Nb3 S8 W1 (R3m)
functional: r2SCAN+rVV10
(ρλ)_max (worst transport axis): 477 ×10⁻¹⁶ Ω m²
spin polarization of the current: 17 %

Cd1 Cl8 Cs6 (Fm-3m)
functional: HSE06
calculated direct band gap: 5.27 eV
calculated E_gap with SO coupling: 5.20 eV

Pt5 Rh6 Ta1 (Cmmm)
functional: r2SCAN
mean Bader atomic volume of tantalum: 11.4 Å³
mean Bader atomic volume of rhodium: 14.0 Å³
mean Bader atomic volume of platinum: 16.1 Å³

Ni1 O6 Rb1 S2 (R-3)
functional: r2SCAN+U
μ_Ni: 1.66 μB
μ_O: -0.06 μB

Ni3P-type Ta₃Ge
functional: r2SCAN
remark: metallic, and in good metals electrons carry most of the heat
Pugh's ratio B/G: 2.73
v_l: 4.61 km/s
transverse speed of sound: 2.29 km/s
Debye sound velocity v_D: 2.57 km/s
θ_D: 296 K
minimum lattice thermal conductivity: 0.76 W/m·K

Cs3LiP2O7 (C2221)
functional: r2SCAN
m_e* (DOS): 0.46 m₀
effective conduction band density of states (300 K): 7.9e+18 cm^-3
energy separation to the next conduction band: 0.58 eV
hole effective mass m_p*: 12 m₀
hole DOS mass m_dh: 12 m₀
valence band effective density of states N_v at 300 K: 1e+21 cm^-3

Sr2Ir4Ge3Sb (P-4m2)
functional: r2SCAN
N(E_F): 0.45 per eV per atom

Cd1 Hg1 Te2 (P-4m2)
functional: r2SCAN+rVV10
electron occupation of the 5p subshell per tellurium atom: 5.0
band center ε_5p − E_VBM of occupied Te states: -2.22 eV